Calculated properties

ordered W0.6Mo0.4SSe in Cm by rVV10 (remark: doubtful) => conduction-band effective mass 0.66 m_e
kesterite Cu2Se4SnZn in I-4, chromium incorporated on the tin sublattice (CrSn), 20% Cr substitution by r²SCAN+rVV10 => net μ_spin per cell 2.003 μ_B, highest spin magnetic moment among all atomic sites 2.892 μ_B